{"compound": "ScTi", "space_group": "P-6m2", "method": "r2SCAN meta-GGA", "largest atomic moment [μB]": 0.86, "magnetisation [T]": 0.00, "size of the spin polarisation at Fermi level [%]": 0.00, "lead of parallel spins over the best other order [meV per magnetic atom]": -23}
{"compound": "V4AlGeC2", "space_group": "P-6m2", "method": "r2SCAN meta-GGA", "density [g/cm³]": 5.77, "energy above competing phases [meV/atom]": 5, "cohesive energy [eV/atom]": 5.72, "states at Fermi level [per eV per atom]": 0.42}
{"compound": "Li2Ca2Sn3", "space_group": "Cmcm", "method": "r2SCAN meta-GGA", "density [g/cm³]": 4.17, "energy above competing phases [meV/atom]": 43, "cohesive energy [eV/atom]": 3.01, "states at Fermi level [per eV per atom]": 0.44}
{"compound": "YMn4Ga4Al4", "space_group": "I4/mmm", "system": "wavelength: 555, thickness: 10", "method": "r2SCAN meta-GGA", "least plasma energy over polarisations [eV]": 1.45, "ratio of the second-greatest to the greatest of the three principal plasma energies": 0.91, "reflectance at 555 nm [%]": 55, "plasmonic quality −ε1/ε2 at 555 nm": 0.05, "lightness L*": 79, "redness a*": 1}
{"compound": "LiAgGeF6", "space_group": "P-31c", "system": "wavelength: 193, thickness: 2000, diameter: 50, bias: 3, gap: HSE06, bands: semilocal, hole mobility: 0.68", "method": "a device simulation on DFT inputs", "remark": "with an input set by hand", "mobility of holes in the photodiode [cm²/(V s)]": 0.7}
{"compound": "RhO2", "space_group": "Pa-3", "method": "HSE06 hybrid DFT", "calculated band gap [eV]": 0.00}
{"compound": "ZnAl2GeN4", "space_group": "I-42m", "method": "HSE06 hybrid DFT", "calculated least direct gap [eV]": 4.25, "calculated band gap with spin-orbit coupling [eV]": 4.24, "density [g/cm³]": 4.75, "energy above competing phases [meV/atom]": 13}
{"compound": "Nb4BeC2", "space_group": "Cmcm", "method": "r2SCAN meta-GGA", "magnetic moment [μB/atom]": 0.00}
{"compound": "ordered Cd0.5Zn0.5Te0.5S0.5", "space_group": "R3m", "method": "r2SCAN meta-GGA", "lattice thermal conductivity along a at 300 K by the Boltzmann equation in r2SCAN [W/(m K)]": 2.40, "lattice thermal conductivity along b at 300 K by the Boltzmann equation in r2SCAN [W/(m K)]": 2.40, "lattice thermal conductivity along c at 300 K by the Boltzmann equation in r2SCAN [W/(m K)]": 2.47, "free path beyond which half of the heat is carried at 300 K by the Boltzmann equation in r2SCAN [nm]": 33.5, "mean lattice thermal conductivity with one isotope of each element at 300 K by the Boltzmann equation in r2SCAN [W/(m K)]": 2.44, "share of the heat-carrying phonons' scattering that is by four-phonon collisions at 300 K by the Boltzmann equation in r2SCAN [%]": 23.8}
{"compound": "Ba2SrCoV2F14", "space_group": "C2/c", "method": "r2SCAN+U", "magnetic moment [μB/atom]": 0.00}
{"compound": "AlAsO3 (0001) surface", "space_group": "R-3", "method": "r2SCAN meta-GGA", "surface energy [J/m2]": 0.03}
{"compound": "Pb4Zr3TeO13 (0001) surface", "space_group": "R3m", "method": "r2SCAN+rVV10", "remark": "may be polar", "surface energy [J/m2]": 1.06}
{"compound": "TcCoSi4 (102) surface", "space_group": "I4/mcm", "system": "ISPIN = 1", "method": "r2SCAN meta-GGA", "surface energy [J/m2]": 1.34}
{"compound": "Nb2Si", "space_group": "I4/mcm", "method": "r2SCAN meta-GGA", "phonon-limited resistivity at 300 K along the best direction in r2SCAN, with any correction for spin-orbit coupling [μΩ cm]": 30.36}
{"compound": "La2O2(SO4)", "space_group": "C2/c", "method": "r2SCAN+rVV10", "volume [Å³/atom]": 13.6}
{"compound": "perovskite CaFeO3", "space_group": "Pnma", "method": "r2SCAN, by a search for non-collinear orders", "net moment with spins free to turn [μB per formula unit]": 3.89}